With r²SCAN+rVV10, we obtain for Ti2OI2 [I4/mmm] an E$_{form}$ of -1.53 eV atom⁻¹. With PBE+U, we obtain for the lanthanum chromium technetium oxide La$_2$CrTcO$_8$ [P$\bar{1}$, no. 2] an E$_{form}$ of -2.64 eV atom⁻¹. With r2SCAN meta-GGA, we obtain for the lead tin fluoride PbSnF$_6$ [R$\bar{3}$, no. 148] an E$_{form}$ of -2.69 eV atom⁻¹. Calculations on the cesium holmium zinc telluride CsHoZnTe$_3$ [Cmcm, no. 63] with GGA-PBE yield an E$_{form}$ of -1.10 eV atom⁻¹.